DFT results

## MgAu2SiS2Se2 in C2
HSE06 results
remark: doubtful: it relaxed to a cell whose proportions differ from the given one's by over 8%
computed energy band gap: 3.3 eV